First-principles data

| compound | space group | method | result |
|---|---|---|---|
| mercury(II) hydroxide fluoride | Pmn2<sub>1</sub> | optB86b-vdW | formation energy -1.04 eV/atom |
| Ag<sub>2</sub>Br<sub>6</sub>Pt | I4/m | r2SCAN+rVV10 | density 6.14 g/cm³; cohesive energy 2.72 eV/atom |
| NbS<sub>4</sub>Si | C2/m | r²SCAN | energy above competing phases 92 meV/atom; states at Fermi level 0.19 per eV per atom |
| Al<sub>3</sub>GaSc | Cmmm | r²SCAN | magnetic moment 0.00 μB/atom |